crystal; space group; system; theory; remark; strain energy [meV atom⁻¹]; average in-plane normal stress (+ tensile, − compressive) [GPa]
tetragonal Ti3SrBa2O9; P4mm; under biaxial strain of +2.4% in the (001) plane; rigid-ion Morse (force field); doubtful; 9.370; 4.804